Simulation summary

| crystal | space group | case | theory | remark | ΔE$_f$ [eV/atom] |
|---|---|---|---|---|---|
| Cd$_3$SnSeTe$_3$ | Amm2 | - | LAK | doubtful: it includes the strain energy of another functional's geometry | -0.43 |
| PdFe$_5$Mn$_2$ | P4mm | - | rev-vdW-DF2 | doubtful: it includes the strain energy of another functional's geometry | 0.07 |
| double perovskite Sr2AlTaO6 | Fm-3m | - | PBEsol | - | -3.15 |
| Bi$_2$SnCaO$_8$ | Immm | - | r2SCAN | - | -1.51 |
| In$_2$AuSc$_3$ | P4/mmm | - | LDA | doubtful: it includes the strain energy of another functional's geometry | -0.63 |
| CaTeF6 | C2/m | - | r2SCAN | - | -2.91 |
| BiCdBa$_6$Sb | P-6 | - | HSE06 | doubtful: it includes the strain energy of another functional's geometry | -0.70 |
| ordered Ta$_{0.2}$Nb$_{0.8}$Mo | P4/mmm | - | RPA@r²SCAN | - | -0.13 |
| ordered Ti$_{0.75}$Zr$_{0.25}$S$_2$ | R-3m | - | rev-vdW-DF2 | - | -1.50 |
| FeCo3Pd | P1 | P1 order | r2SCAN | doubtful: it includes the strain energy of another functional's geometry | 0.03 |
| AlLuSi$_2$ | P-3m1 | - | PBEsol | - | -0.41 |
| GaIn$_2$Se$_2$S | P3m1 | - | PBEsol+D3(BJ) | doubtful: it includes the strain energy of another functional's geometry | -0.52 |
| AlNaSiSe$_4$ | I-4 | - | PBEsol | - | -0.74 |
| CdNbO3 | R-3 | - | WC | doubtful: it includes the strain energy of another functional's geometry | -2.00 |
| SnFeRuZr | P-43m | - | PBEsol | - | -0.43 |
| TiCr$_4$C$_5$ | R-3m | - | HSE06 | - | 0.06 |